Calculated properties

Compound; Method; Adatom–Fe bond length (shortest) at the lowest-barrier diffusion transition state [Å]; Transition-state height above the clean surface's topmost atom, for the lowest-barrier hop [Å]; Bader charge in the transition state (TS) of the easiest hop [e]; Absolute value of the Hirshfeld-projected spin moment on the adatom, easiest-hop TS [μB]
a single Si adatom on Fe(100); RPBE; 2.20; 0.93; -0.11; 0.16